Simulation summary

Task: estimate the PBEsol result for tetragonal InZn2Ti3 in P4/mmm.
Answer: mean atomic volume 16.0 Å³ per atom

Task: estimate the PBEsol result for orthorhombic ZnPb2SSe2 in Imm2.
Answer: mean atomic volume 26.0 Å³ per atom

Q: What does HSE06 give for Cu2CoIrS4 in Pm (remark: doubtful)?
A: The mean atomic volume is 17.4 Å³ per atom.

Task: estimate the r2SCAN result for cubic RhPdNb6 in Pm-3.
Answer: mean atomic volume 17.2 Å³ per atom

Q: What does PET-OMAD-S (machine-learned potential) give for rhombohedral CuGePS in R3m?
A: The mean atomic volume is 18.4 Å³ per atom.

Q: What does AM05 give for A15 GaV3?
A: The mean atomic volume is 13.2 Å³ per atom.

Task: estimate the MS1 result for SnSSe in Cc.
Answer: mean atomic volume 32.1 Å³ per atom

Task: estimate the SevenNet-l3i5 (machine-learned potential) result for tetragonal Ga6PdNd in P4/mmm.
Answer: mean atomic volume 19.3 Å³ per atom